According to r2SCAN+rVV10, the (112) surface of EuZn2Sn2 in P4/nmm has a WF of 4.1 eV.

At the r2SCAN+rVV10 level, AgCdAlTe3 in I-42d shows a shear elastic modulus of 16 GPa and an elastic modulus (E) of 42 GPa.

At the the study of a defect (r2SCAN, against HSE06's band edges) level, the oxygen self-interstitial (O_i) in bromellite (beryllium monoxide) shows a mid-gap defect formation energy in the most favourable chemical-potential limit of 5.04 eV and an energy to form the interstitial from its elemental reservoir at a mid-gap Fermi level of 3.94 eV.

According to r2SCAN, harmonic, rhombohedral Ti2CN in No. 166 has a frequency of the lowest-lying optic mode at the Brillouin-zone centre (r²SCAN, imaginary taken as negative) of 222 1/cm, a largest vibrational wavenumber at the Brillouin-zone centre (r2SCAN, LO shift omitted) of 715 1/cm, a minimum r2SCAN phonon frequency at cell-doubling zone-boundary points (negative if imaginary) of 156 1/cm, a r2SCAN imaginary soft-mode frequency (most negative value, 0 if none) of 0 1/cm, an upper limit of the r2SCAN phonon spectrum of 717 1/cm and a centre of gravity of the r²SCAN vibrational density of states of 423 1/cm.

At the the study of a defect (r2SCAN, along one configuration coordinate) level, Mn on Al's site in wurtzite AlN in P63mc shows a full width at half maximum of the defect emission at 300 K of 0.63 eV and a Huang-Rhys factor of the defect of 9.1.

According to HSE06, monoclinic calcium molybdenum oxide in No. 12 has a magnetic moment per atom of 0.0 μ_B/atom.

According to r2SCAN, trigonal InBi2O6 in No. 150 has an E_f of -1.2 eV per atom.

According to the study of doping limits (r2SCAN, against HSE06's band edges), antifluorite dimagnesium silicide has an n-type Fermi-level limit below E_C of -0.67 eV, a p-type pinning level E_pin − E_VBM of -0.31 eV and a doping limit (lesser of n-type and p-type) of -0.67 eV.